Calculated properties

the aqueous cleavage of the Si-O bond of Si(OH)3-OH by NH3 (3 further explicit waters, etchant at 1 mol/L, an alternative to the lowest path found, associative path) was studied in ωB97M-V/C-PCM//B3LYP-D4 (remark: this method missed its lab check), where its Gibbs energy of activation at 25 °C taken as the largest increase from the reactants or any preceding minimum equals 110.3 kJ/mol.

the aqueous cleavage of the Si-N bond of Si(NH2)2-NH in the ring Si(NH2)2NH(SiH2NH) (a cluster model of silicon nitride) by water (3 further explicit waters, in pure water, a second alternative to the lowest path found, associative path) was studied in r2SCAN-D4/SMD//B3LYP-D4 (remark: this method missed its lab check; ωB97M-V's Si-N barriers are far below those from measured etch rates), where its Gibbs energy of activation at 25 °C taken as the largest increase from the reactants or any preceding minimum equals 56.3 kJ/mol.

Within LC-ωPBE-D3(BJ)/SMD//B3LYP-D4, the oxidation of the Ge–H bond in the SiGe cluster model GeH(SiH3)F–H by H2O2 in aqueous solution (3 further explicit waters, etchant at 1 mol/L, an alternative to the lowest path found, one-step oxidation) (remark: this method missed its lab check; ωB97M-V's barriers for Ge and SiGe are far above those from measured etch rates) is found to have a Gibbs energy of activation at 25 °C taken as the largest increase from the reactants or any preceding minimum of 196.0 kJ/mol.

Within PBE0-D3(BJ)/SMD//B3LYP-D4, the aqueous oxidation of the Si-C bond of Si(OH)3-CH2SiH3 (a cluster model of SiC or SiCO) by H2O2 (3 further explicit waters, etchant at 1 mol/L, multistep oxidation) (remark: this method missed its lab check) is found to have a Gibbs energy of activation at 25 °C taken as the largest increase from the reactants or any preceding minimum of 150.7 kJ/mol and a log10(k_Eyring/s⁻¹) per bond at 25 °C with 1 mol/L etchant of -13.6.

Within ωB97M-V/C-PCM//B3LYP-D4, OH⁻-mediated Si–Ge bond scission in the SiGe model cluster Si(GeH3)3-GeH3 in water (3 further explicit waters, etchant at 1 mol/L, an alternative to the lowest path found, direct path with no adduct) (remark: this method missed its lab check; ωB97M-V's barriers for Ge and SiGe are far above those from measured etch rates) is found to have a Gibbs energy of activation at 25 °C taken as the largest increase from the reactants or any preceding minimum of 60.2 kJ/mol.

the Ge–O bond-breaking reaction Ge(OH)3-OSi(OH)3 + F⁻ in water (SiGe oxide cluster model) (3 further explicit waters, etchant at 1 mol/L, associative path) was studied in r2SCAN-D4/SMD//B3LYP-D4 (remark: this method missed its lab check), where its Gibbs energy of activation at 25 °C taken as the largest increase from the reactants or any preceding minimum equals 55.7 kJ/mol and its log10(k_Eyring/s⁻¹) per bond at 25 °C with 1 mol/L etchant equals 3.0.

Within ωB97M-V/SMD//B3LYP-D4, the cleavage of the Si–H bond in Si(SiH3)F2-H (Si cluster model) by aqueous OH⁻ (3 further explicit waters, etchant at 1 mol/L, an alternative to the lowest path found, associative path) (remark: this method missed its lab check; rough, as a constrained structure stands in for a saddle) is found to have a Gibbs energy of activation at 25 °C taken as the largest increase from the reactants or any preceding minimum of 77.8 kJ/mol.

HF2⁻-mediated Si–O bond scission in the SiO2 model cluster Si(OH)3-OSiH3 in water (2 further explicit waters, etchant at 1 mol/L, an alternative to the lowest path found, associative path) was studied in LC-ωPBE-D3(BJ)/SMD//B3LYP-D4 (remark: this method missed its lab check), where its Gibbs energy of activation at 25 °C taken as the largest increase from the reactants or any preceding minimum equals 51.2 kJ/mol.